Compound  System  Method  Remark  Lower limit of log10 of the uptake rate on Si$_3$N$_4$ over that on SiO$_2$ at 150 °C  log10 of the Si$_3$N$_4$/SiO$_2$ uptake rate ratio, upper limit, at 150 °C
a-Si$_3$N$_4$ with 4.3×10¹⁴ cm⁻² NH$_2$ and 4.3×10¹⁴ cm⁻² NH versus a-SiO$_2$ with 4.1×10¹⁴ cm⁻² OH  initial uptake of (ethylcyclopentadienyl)(pyrrolyl)ruthenium with no inhibitor, partial pressure of the precursor: 10 Pa  transition-state theory on r2SCAN+rVV10 (no better than guessing on published processes)  this method missed its lab check on sticking probabilities; first steps on ideal surfaces, not a film's selectivity; one patch of a glass that a learned potential made; the limits are for a further step that takes 1 s or no time; the slab has a lower form; this approach missed its lab check on selectivity; uptake on SiO2 is rough  -18.4  -11.3